DFT results

r2SCAN+rVV10 gives spinel MnSc2Se4 a calculated band-gap energy of 1.25 eV.